First-principles data

Calculations on hafnium-site arsenic (As_Hf) in monoclinic hafnium oxide (spin magnetic moments of 1 and 0 μB in charge states -2 and -3, respectively) with HISS (remark: one charge is never the lowest (negative U); the same atoms are lower as another defect; the host also self-traps holes; such values missed their lab check) yield a PL FWHM (0 K, hole capture, initial charge -3) of 0.51 eV.
With HISS, we obtain for Zn on Si's site in diamond cubic Si (space group Fd-3m) (net spin 1 μB at charge -1 and 0 μB at charge -2) (remark: this level is far from its measurements; such values missed their lab check) an emission linewidth at 0 K for electron capture by the -1 charge state of 0.18 eV and a PL FWHM (0 K, hole capture, initial charge -2) of 0.15 eV.
Calculations on a vacancy of N in beta-Si3N4 (space group P63/m) (on the N site with 3 Si neighbours at a mean 1.73 Å, net spin 0 μB at charge +1 and 1 μB at charge 0) with HSE06 hybrid DFT (remark: such values missed their lab check) yield a PL FWHM (0 K, hole capture, initial charge 0) of 0.54 eV.
With HISS, we obtain for B on Si's site next to a vacancy of O in α-quartz SiO2 (space group P3221) (net spin 0 μB at charge +1 and 1 μB at charge 0, in a metastable form at charge +1) (remark: such values missed their lab check) a PL FWHM (0 K, hole capture, initial charge 0) of 0.77 eV.
Calculations on silicon-site cadmium (Cd_Si) in 4H-silicon carbide (space group P6₃mc, no. 186) (hexagonal Si site, spin moment 3 μB in charge state +1 and 2 μB in charge state 0) with r2SCAN meta-GGA (remark: such values missed their lab check) yield an emission linewidth at 0 K for electron capture by the +1 charge state of 0.30 eV.
Calculations on gallium-site sodium (Na_Ga) in hexagonal gallium nitride (spin magnetic moments of 3 and 2 μB in charge states +1 and 0, respectively) with HSE06 hybrid DFT (remark: the spin is unsure; such values missed their lab check) yield an emission linewidth at 0 K for electron capture by the +1 charge state of 0.29 eV.
Calculations on the tin–vacancy complex (Sn_Ge–Vac_Ge) in diamond-cubic germanium (spin magnetic moments of 1 and 0 μB in charge states -1 and -2, respectively) with HSE06 hybrid DFT (remark: it has rearranged away from the named sites; depends on the cell's size; such values missed their lab check) yield an emission linewidth at 0 K for electron capture by the -1 charge state of 0.05 eV and a PL FWHM (0 K, hole capture, initial charge -2) of 0.04 eV.